Computed values

Compound & Space group & Method & Remark & Result \\
\hline
Sr2Pt4SnGe3 & P-4m2 & r²SCAN & - & Re(ε) at 633 nm -9.4; ε$_2$ at 633 nm 14 \\
C5H4BrCl2CuN & C2/c & r2SCAN+rVV10 shifted to the HSE06 gap & - & direct absorption onset at α = 1 μm⁻¹ 3.24 eV; calculated absorption onset energy minus bandgap 0.13 eV; direct absorption onset at α = 10 μm⁻¹ 4.60 eV; α$_{direct}$ at λ = 589 nm 0.00 per μm; maximum theoretical PV efficiency for a 0.5-micrometer-thick absorber (direct absorption only) 1.6 % \\
Mg7TiH16 & Fm-3m & r²SCAN & - & V$_{zz}$(Ti) 0.33 ×10²¹ V/m²; asymmetry parameter of the electric field gradient at Ti 0.00; Ti NQCC (absolute value) 1.99 MHz; highest zero-field quadrupole resonance frequency of the Ti nuclei 0.427 MHz \\
tetragonal Ba$_2$Au$_3$SnGe$_4$ & P$\bar{4}$m2, no. 115 & r²SCAN & - & ω$_p$ 3.43 eV; v$_F$,rms 5.50 ×10⁵ m/s; resistivity–mean free path product (ρλ) 24.6 ×10⁻¹⁶ Ω m²; ħω_p,min 1.89 eV; largest principal plasma frequency 3.98 eV; resistivity–mean free path product along the best axis 18.8 ×10⁻¹⁶ Ω m² \\
CoPt3 & R-3m & r²SCAN & - & G 88.3 GPa; Young's modulus E 237 GPa; Poisson's ratio (μ) 0.34; calculated density 18.5 g/cm³; bulk modulus −V(∂P/∂V) 247 GPa; elastic anisotropy (universal index) 1.0 \\
monoclinic Sc$_2$Pd$_5$Au$_5$ & C2/m, no. 12 & r²SCAN & metallic, and in good metals electrons carry most of the heat & bulk/shear modulus ratio 3.31; P-wave velocity V$_P$ 4.01 km s⁻¹; v$_t$ 1.86 km s⁻¹; mean acoustic wave velocity 2.10 km s⁻¹; Debye temperature 245 K; κ$_{ph}$,min 0.66 W/(m·K) \\
orthorhombic LaY$_5$Sc$_2$ & Pbam, no. 55 & r²SCAN & - & number of interstitial electrons per formula unit 0.26 \\
ZrSnO4 & I41/a & r²SCAN & - & E$_{hull}$ 82 meV per atom; atomisation energy per atom 6.11 eV per atom; calculated density 6.62 g/cm³; DFT+SOC formation energy -2.720 eV per atom \\
litidionite (KNaCuSi$_4$O$_{10}$) & - & r2SCAN+U & - & mean atoms-in-molecules (AIM) basin volume for K 19.6 Å3; mean atoms-in-molecules (AIM) basin volume for Na 9.2 Å3; mean atoms-in-molecules (AIM) basin volume for Cu 11.3 Å3; mean atoms-in-molecules (AIM) basin volume for Si 2.8 Å3; mean atoms-in-molecules (AIM) basin volume for O 17.2 Å3 \\
hexagonal Hf$_3$Fe$_2$Zn$_3$ & P$\bar{6}$2m, no. 189 & r²SCAN & - & Hf 5d PDOS per atom integrated over occupied states 3.4; centroid of the occupied Hf 5d PDOS (E$_F$ = 0) -2.32 eV; Fe 3d PDOS per atom integrated over occupied states 6.9; centroid of the occupied Fe 3d PDOS (E$_F$ = 0) -2.41 eV; Zn 3d PDOS per atom integrated over occupied states 9.9; centroid of the occupied Zn 3d PDOS (E$_F$ = 0) -7.46 eV \\
tetragonal Ce$_4$ThO$_9$ & I$\bar{4}$, no. 82 & r2SCAN+U & - & Ce 5d PDOS per atom integrated over occupied states 1.3; centroid of the occupied Ce 5d PDOS (E$_F$ = 0) -4.47 eV; Ce 4f PDOS per atom integrated over occupied states 1.0; centroid of the occupied Ce 4f PDOS (E$_F$ = 0) -1.41 eV; Th 6d PDOS per atom integrated over occupied states 1.3; centroid of the occupied Th 6d PDOS (E$_F$ = 0) -4.71 eV \\
rhombohedral ScVMn$_4$ & R3m, no. 160 & r²SCAN & - & Mn–Mn nearest-neighbor distance 2.48 Å; distance between the nearest scandium and manganese atoms 2.85 Å; distance between the nearest vanadium and manganese atoms 2.94 Å \\